r2SCAN+rVV10 gives the removal of one surface atom as SiF4(g) on low-quartz SiO2(0001), initially bare with surface Si-O-Si linkages, after 2.8 O per square nanometer are each substituted with 2 F (1.44 nm² surface cell) (remark: not checked against measurements; a rebuilt layer, which a real surface needn't reach; an upper bound) a removal energy of the most easily removed site found, with surface species providing any ligands of 1.68 eV.
RPBE//r2SCAN+rVV10 gives the removal of one surface atom as SiBr(g) on initially bare Si(100), with buckled dimers (p(2×2)), after adsorbing 3.4 Br per nm² (1.18 nm² cell) (remark: not checked against measurements; an upper bound) a removal energy of the most easily removed site found, with surface species providing any ligands of 5.09 eV.